Compound; Symmetry; Case; Method; Remark; Result
gas-phase reaction Al(CH3CH(CH3)O)I2 → Al(CH3)I2 + CH3CHO; -; -; CCSD(T)//PBE0-D3(BJ); not checked against measurements; enthalpy change for the reaction at 298 K 166.8 kJ/mol
macedonite (lead(II) titanate); -; H(O) center, 1b site, CN = 1 (Ti), d_avg = 1.76 Å; HSE06; this method missed its lab check on levels; emission FWHM at 300 K for hole capture in charge state 0 0.72 eV
cubic wolfram (W); Im3̄m; Clᵢ center, lowest-energy site, Cl coordinated by 4 W, Cl from HCl with H₂ released; RPBE on rescaled r2SCAN geometries; not checked against measurements; "heat of solution without zero-point correction 9.22 eV; solution energy E_sol with r²SCAN ZPE 9.26 eV"
CH₂NCH adsorbed on NiSi(111) exposing both Ni and Si atoms; -; -; r2SCAN+rVV10//rev-vdW-DF2; the same calculation in rev-vdW-DF2 missed its lab check; formation energy w.r.t. CH₄(g) + NH₃(g) + H₂(g) 2.09 eV